Calculated properties

- PtMgO2 in R-3m, neutral point defect Pt_Mg, 28-atom supercell, referenced to the pure elements: PBE defect formation energy 3.12 eV